We ran r²SCAN on CoAl2 [Fd-3m] and found that its imaginary part of the interband dielectric function at 3 eV is 12 and its imaginary part of the interband dielectric function at 5 eV is 11. When PTiY [Pnma] is calculated with r²SCAN, the nearest-neighbour bond length d(Ti–P) is 2.62 Å and the nearest-neighbour bond length d(Y–P) is 2.89 Å. When Ge₄La₂MgZn₃ [P4̄m2] is calculated with r²SCAN, the avg. Bader vol. (La) is 23.5 Å³, the avg. Bader vol. (Mg) is 6.6 Å³, the avg. Bader vol. (Zn) is 16.1 Å³ and the avg. Bader vol. (Ge) is 25.9 Å³. We ran r²SCAN on Cs₃Ga₈In [I4̄m2] and found that its nearest-neighbour Ga–Ga distance is 2.44 Å, its nearest-neighbour bond length d(In–Ga) is 2.73 Å, its nearest-neighbour bond length d(Cs–Ga) is 3.76 Å and its nearest-neighbour Cs–Cs distance is 3.78 Å. When Fe3B7O13F [R3c] is calculated with r2SCAN+U, the avg. Bader vol. (Fe) is 12.0 Å³, the avg. Bader vol. (B) is 1.2 Å³, the avg. Bader vol. (O) is 12.4 Å³ and the avg. Bader vol. (F) is 15.7 Å³. We ran r2SCAN+rVV10 on Se₄UZr [C2/m] and found that its spontaneous magnetization is 0.14 T and its spin polarization P at the Fermi energy is 100 %. We ran r2SCAN+rVV10 on Cs2Tl2Te2Se [C2/m] and found that its 6s-projected local density of states at the Fermi level per eV per thallium atom is 0.065, its 6p-projected local density of states at the Fermi level per eV per thallium atom is 0.021, its 5s-projected local density of states at the Fermi level per eV per tellurium atom is 0.002, its 5p-projected local density of states at the Fermi level per eV per tellurium atom is 0.16 and its 4p-projected local density of states at the Fermi level per eV per selenium atom is 0.019. We ran r2SCAN+U on Mg₄Mn₅O₁₈Te₃ [C2/c] and found that its m_h* along b is 15 m0. When LaRu2Al5 [Immm] is calculated with r²SCAN, the elastic stiffness C44 is 48.5 GPa, the elastic stiffness C55 is 30.1 GPa and the elastic stiffness C66 is 65.8 GPa. We ran r²SCAN on Al₂Ga₅Zn [P1̄] and found that its avg. Bader vol. (Zn) is 15.8 Å³, its avg. Bader vol. (Ga) is 18.1 Å³ and its avg. Bader vol. (Al) is 13.8 Å³. When Cu₂F₂Na₂O₇P₂ [C2/c] is calculated with r2SCAN shifted to the HSE06 gap, the photon energy at which the direct absorption coefficient reaches 1 μm⁻¹ is 4.47 eV, the calculated absorption threshold measured from the band-gap energy is 0.00 eV, the photon energy at which the direct absorption coefficient reaches 10 μm⁻¹ is 4.54 eV, the α_dir(589 nm) is 0.00 per μm and the theoretical maximum power conversion efficiency of a 0.5 μm thick solar cell from direct absorption is 0.0 %. We ran r²SCAN on Ba3CaAu4 [P4/mmm] and found that its DOS(E_F) (with SOC) is 0.70 per eV per atom. When Nb4MnSi [P4/mcc] is calculated with r²SCAN (remark: metallic, and in good metals electrons carry most of the heat), the K/μ is 1.99, the longitudinal sound velocity is 6.25 km/s, the transverse wave speed c_T is 3.43 km/s, the average elastic wave velocity v_m is 3.82 km/s, the θ_D is 447 K and the κ_L,min is 1.1 W m⁻¹ K⁻¹. We ran r²SCAN on BeKMnSe₃ [Cmcm] and found that its avg. Bader vol. (K) is 21.7 Å³, its avg. Bader vol. (Be) is 2.3 Å³, its avg. Bader vol. (Mn) is 11.2 Å³ and its avg. Bader vol. (Se) is 34.3 Å³. We ran r2SCAN+rVV10 on BiLa₆Si₂Te₃ [C2/m] and found that its nearest-neighbour bond length d(La–Si) is 3.04 Å, its nearest-neighbour bond length d(La–Bi) is 3.22 Å and its nearest-neighbour bond length d(La–Te) is 3.23 Å. We ran r²SCAN on zinc diselenite [Pbcn] and found that its shear elastic modulus is 31.0 GPa, its modulus of elasticity in tension is 80.9 GPa, its Poisson's ratio ν is 0.31, its mass density is 4.69 g/cm³, its bulk modulus under hydrostatic loading is 68.9 GPa and its universal anisotropy is 0.35. When AlBiHf₂Ni₂ [I4̄2d] is calculated with HSE06, the calculated E_g is 0.52 eV. When La2CuAg2 [Amm2] is calculated with r²SCAN, the 5d-projected local density of states at the Fermi level per eV per lanthanum atom is 1.03, the 4f-projected local density of states at the Fermi level per eV per lanthanum atom is 0.12, the 3d-projected local density of states at the Fermi level per eV per copper atom is 0.061 and the 4d-projected local density of states at the Fermi level per eV per silver atom is 0.045. When BRh₃Sn [P4/mbm] is calculated with r²SCAN, the density of states at the Fermi energy is 0.17 per eV per atom. We ran HSE06 on As₈Se₃ [R3̄m] and found that its calculated E_g is 0.00 eV. We ran r²SCAN on AgCLa₂Os [P4/mmm] and found that its reflectivity for light of wavelength 450 nm is 45 %, its reflectivity for light of wavelength 550 nm is 49 %, its reflectivity for light of wavelength 633 nm is 59 % and its reflectivity for light of wavelength 650 nm is 58 %. When InIrPtZr [I4̄m2] is calculated with r²SCAN, the n(In 5s) per atom summed over filled states is 1.1, the E_F-referenced center of mass of the occupied In 5s partial DOS is -7.20 eV, the n(In 5p) per atom summed over filled states is 2.4 and the E_F-referenced center of mass of the occupied In 5p partial DOS is -4.09 eV. When HfNiIrZn [I-4m2] is calculated with r²SCAN, the nearest-neighbour bond length d(Hf–Ir) is 2.69 Å, the nearest-neighbour bond length d(Hf–Ni) is 2.69 Å and the nearest-neighbour bond length d(Ni–Zn) is 2.69 Å. When Pt8InGa2 [C2/m] is calculated with r²SCAN, the bare conduction-electron plasma energy E_p is 3.91 eV, the minimum unscreened plasma energy over polarizations is 3.50 eV, the lowest plasmon frequency is 20.82 eV, the −Re(ε)/Im(ε) at a wavelength of 633 nm is 0.32, the solar absorptance of an opaque sample is 36 % and the light transmittance τ_v of a 10 nm layer is 23 %. We ran r²SCAN on Sc4AuSiC2 [P-6m2] and found that its Re ε_r at 633 nm wavelength is 7.3 and its imaginary permittivity ε″ at 633 nm is 28. We ran r²SCAN on NiRhY₂ [P2₁/m] and found that its CIE L* is 81, its a* coordinate in CIELAB color space is 0.00, its color parameter b* is 3 and its C* value in CIELAB color space is 3. We ran r²SCAN on Ca₂MgPd₃ [R3̄m] and found that its reflectivity for light of wavelength 450 nm is 48 %, its reflectivity for light of wavelength 550 nm is 55 %, its reflectivity for light of wavelength 633 nm is 66 % and its reflectivity for light of wavelength 650 nm is 69 %. When AlB₆Ba₇O₁₈ [R3̄] is calculated with r²SCAN, the bulk resistivity times mean free path along the axis where the product is largest is 172 ×10⁻¹⁶ Ω m² and the spin polarization P of the electric current is -100 %. When Y2MnNi3Ga4 [P-4m2] is calculated with r²SCAN, the shear elastic modulus is 35.9 GPa, the modulus of elasticity in tension is 96.9 GPa, the Poisson's ratio ν is 0.35, the mass density is 6.90 g/cm³, the bulk modulus under hydrostatic loading is 109 GPa and the universal anisotropy is 0.83. We ran r²SCAN on CInTiV [P6̄m2] and found that its n(Ti 3d) per atom summed over filled states is 2.8, its E_F-referenced center of mass of the occupied Ti 3d partial DOS is -2.50 eV, its n(V 3d) per atom summed over filled states is 3.8, its E_F-referenced center of mass of the occupied V 3d partial DOS is -2.32 eV, its n(In 5s) per atom summed over filled states is 1.1 and its E_F-referenced center of mass of the occupied In 5s partial DOS is -5.82 eV. We ran r2SCAN+U on SrMoF7 [P21] and found that its elastic stiffness C11 is 78.2 GPa, its elastic stiffness C12 is 46.4 GPa, its elastic stiffness C13 is 43.4 GPa, its elastic stiffness C22 is 108 GPa, its elastic stiffness C23 is 37.7 GPa and its elastic stiffness C33 is 101 GPa. We ran r²SCAN on CaF₈In₂ [C2/m] and found that its K/μ is 2.57, its longitudinal sound velocity is 4.86 km/s, its transverse wave speed c_T is 2.46 km/s, its average elastic wave velocity v_m is 2.76 km/s, its θ_D is 337 K and its κ_L,min is 0.92 W m⁻¹ K⁻¹.